## Zr3Pd4Sb4 in I-42m
HISS results
calculated band gap by HISS: 0.94 eV
calculated excess of the least direct gap over the band gap by HISS: 0.45 eV

## Cu2SnSe2S in Cc
HISS results
calculated band gap by HISS: 0.61 eV
calculated excess of the least direct gap over the band gap by HISS: 0.00 eV

## kesterite Cu2BeSnSe4
HISS results
calculated band gap by HISS: 1.61 eV
calculated excess of the least direct gap over the band gap by HISS: 0.00 eV

## TiCrC2 in P63/mmc
HISS results
calculated band gap by HISS: 0.00 eV